Computed values

[r²SCAN+rVV10] Ni7PdGa16S32 (space group C2/m, monoclinic): D_calc = 4.04 g/cc, energy relative to competing phases = 14 meV atom⁻¹, cohesive energy Ec = 4.05 eV atom⁻¹